crystal, case, functional, remark, E_pot relative to the resting slab plus the isolated projectile [eV]
"α-quartz SiO2(0001) with 9.7 geminal silanols per nm², after adding 2.8 HF per nm²", "one impact of a neutral 25 eV Ar atom, incident along the normal, aimed at a point 0.1 Å from the highest Si atom, on a line that passes 1.57 Å from H 1.6 Å above the top and 1.78 Å from O 1.6 Å above the top, slab at 0 K, at the moment of the greatest force on the projectile", r2SCAN+rVV10 on r2SCAN geometries, "not checked against measurements; one trajectory, not a mean", 9.30